zinc-blende GeSi in F-43m, interstitial Ta / r²SCAN with HSE06 band edges (remark: a lower state may be missing; a charge may not be stable) / upper limit of the stable charge-state range: 2 e
ordered In0.125Al0.875N in Cm, Co dopant on an In site (Co_In), ordered phase of the alloy / DFT-HSE06 (remark: this method missed its lab check) / upper limit of the stable charge-state range: 1 e / lowest thermodynamically stable charge state: -1 e
wurtzite GaN in P63mc, F in an interstitial position (F_i) / DD-RSH-CAM (remark: a lower state may be missing; this method missed its lab check) / upper limit of the stable charge-state range: 1 e / lowest thermodynamically stable charge state: -1 e
cubic Dy2O3, P dopant on a Dy site (P_Dy), site 8a, first coordination shell 6 × O, average site–O distance 2.28 Å / r²SCAN with HSE06 band edges (remark: a further charge may be stable) / upper limit of the stable charge-state range: 2 e / lowest thermodynamically stable charge state: 0.00 e